## CaRh2Si2 in I4/mmm
r2SCAN results
energy of formation: -1.0 eV per atom